Computed values

With PET-OMat-S (machine-learned potential), we obtain for HfMnCoGe (space group F-43m, #216) (remark: without LO-TO splitting) a highest Γ-point phonon frequency of 254 cm^-1.
With rVV10, we obtain for Ga2I3Br (space group C2) a compression modulus of 13 GPa.